Sr3TiFe2O9 [P4/mmm, tetragonal], -1.6% uniaxial strain along [110]
functional: DFT-PBEsol
magnetization M: 0.44 Bohr magnetons per atom

Mn6CO2 [P-31m, trigonal], at 10 GPa
functional: DFT-r2SCAN
magnetization M: 2.22 Bohr magnetons per atom

V3Co4Si [Pmmm, orthorhombic]
functional: DFT (LDA)
magnetization M: 0.70 Bohr magnetons per atom

HfFe5 [F-43m, cubic], +2% biaxial strain in the (001) plane, other dimensions held
functional: DFT-HSE06
magnetization M: 2.04 Bohr magnetons per atom

CaMnCl4 [P2/m, monoclinic]
functional: r²SCAN+rVV10+SOC
magnetization M: 0.83 Bohr magnetons per atom

AlB2-type CrB2, +0.5% uniaxial strain along [0001]
functional: DFT (LDA)
magnetization M: 0.00 Bohr magnetons per atom

UPb3 [P4/mmm]
functional: DFT-HSE06
magnetization M: 0.00 Bohr magnetons per atom

GdAgOSe [P4/nmm], on the lattice of LaAgOSe
functional: DFT-PBEsol
magnetization M: 1.75 Bohr magnetons per atom

InFe5S8 [C2/m, monoclinic]
functional: DFT-HSE06
remark: doubtful
magnetization M: 0.07 Bohr magnetons per atom

CoNi5 [Cmmm]
functional: WC
magnetization M: 0.83 Bohr magnetons per atom

RbCrSe2 [R-3m, rhombohedral], spins parallel
functional: optPBE-vdW
magnetization M: 0.75 Bohr magnetons per atom

FeIr2Co [Pmmn]
functional: MS-PBEl
magnetization M: 0.87 Bohr magnetons per atom